{"compound": "pristine (0001) facet of α-phase Al2O3", "system": "surface Al atom (bonded to 3 O, and to Cl of the adsorbate; 0.5 Å above the adsorbate-free surface's top heavy atom) beside reacted Cl2 (split into Cl (on O) and Cl (on Al)), adsorption density 0.73 nm⁻²", "method": "PBEsol ΔSCF on r²SCAN+rVV10 geometries", "remark": "its lab check passed, but had no case like this; its calibration, in a metal, may not carry over; other products may be lower", "Al 2p3/2 core-electron binding energy (CEBE) from the adsorbate-free substrate's vacuum level on a scale anchored to one measured line [eV]": 77.68}
{"compound": "clean (110)-oriented NiAl surface", "system": "surface Al atom (bonded to 6 Ni and 4 Al, and to C of the adsorbate; level with the adsorbate-free surface's top heavy atom; one of 2 alike) beside intact adsorbed CF, adsorption density 1.08 nm⁻²", "method": "RPBE ΔSCF on r²SCAN+rVV10 geometries", "remark": "its lab check passed, but had no case like this; its calibration, in a metal, may not carry over; at best metastable, as a reacted form is lower", "Fermi-referenced Al 2p3/2 XPS binding energy calibrated to a single measured peak [eV]": 72.58}
{"compound": "bare RuAl(110)", "system": "surface Al atom (bonded to 6 Ru and 4 Al, and to C of the adsorbate; level with the adsorbate-free surface's top heavy atom) beside reacted Pt(MeCp)Me3 (split into C8H12Pt (on Al and Ru), CH3 (on Al and Ru) and H (on Ru)), coverage 1.00 per nm²", "method": "r²SCAN ΔSCF on r²SCAN+rVV10 geometries", "remark": "its lab check passed, but had no case like this; its calibration, in a metal, may not carry over; other products may be lower", "Fermi-referenced Al 2p3/2 XPS binding energy calibrated to a single measured peak [eV]": 72.22}
{"compound": "clean (10-10)-oriented AlN surface", "system": "surface Al atom (bonded to 3 N, and to O of the adsorbate; 0.1 Å above the adsorbate-free surface's top heavy atom) beside reacted H2O (split into OH (on Al) and H (on N)), adsorption density 1.08 nm⁻²", "method": "HSE06 ΔSCF on r²SCAN+rVV10 geometries", "remark": "its lab check passed, but had no case like this; its calibration, in a metal, may not carry over; other products may be lower", "Al 2p3/2 core-electron binding energy (CEBE) from the adsorbate-free substrate's vacuum level on a scale anchored to one measured line [eV]": 77.72}
{"compound": "Al(111) (clean surface)", "system": "surface Al atom (bonded to 6 Al, and to Cl of the adsorbate; 0.3 Å above the adsorbate-free surface's top heavy atom) beside the adsorbed product of the step MoOCl4 → MoOCl3* + Cl*, adsorption density 0.91 nm⁻²", "method": "PBEsol ΔSCF on r²SCAN+rVV10 geometries", "remark": "its lab check passed, but had no case like this; the product may have lower forms", "Fermi-referenced Al 2p3/2 XPS binding energy calibrated to a single measured peak [eV]": 73.01, "binding energy offset of the aluminum 2p3/2 photoemission peak from the substrate's own peak [eV]": 0.36}
{"compound": "OH-terminated amorphous SiO2 (4.1 OH nm⁻²)", "system": "Al atom (in C3H7AlO; bonded to O, and to 3 O of the surface) of the adsorbed product of the step O-H* + O-AlMe(OiPr)* → (O)2Al(OiPr)* + CH4 (earlier: AlMe2(OiPr) monomer binds at O-H and loses Me as CH4), adsorption density 0.69 nm⁻²", "method": "PBEsol ΔSCF on r²SCAN+rVV10 geometries", "remark": "its lab check passed, but had no case like this; one small patch, and a learned potential made the glass; the surface is metastable, as it has a lower form; its calibration, in a metal, may not carry over; the product may have lower forms", "Al 2p3/2 core-electron binding energy (CEBE) from the adsorbate-free substrate's vacuum level on a scale anchored to one measured line [eV]": 80.28}